When hexagonal Sc6RuSe2 (P-62m) (at 12 GPa) is calculated with LDA, the electronic density of states near the Fermi level (within about 0.2 eV) is 0.899 states/eV per atom.
We ran r2SCAN on ε-dititanium nitride (P42/mnm) (-4.5% uniaxial strain along [001], other dimensions held) and found that its electronic density of states near the Fermi level (within about 0.2 eV) is 0.432 states/eV per atom, its total energy per atom referenced to zero strain is 39.97 meV atom⁻¹ and its σ (uniaxial, tension positive) is -24.27 GPa.
When trigonal Ca2Ni3CuSnSi (P3m1) is calculated with AM05, the electronic density of states near the Fermi level (within about 0.2 eV) is 0.535 states/eV per atom.
We ran PBEsol on monoclinic CoSe2 (cobalt diselenide) (C2/m) (at 3 GPa) and found that its electronic density of states near the Fermi level (within about 0.2 eV) is 0.318 states/eV per atom.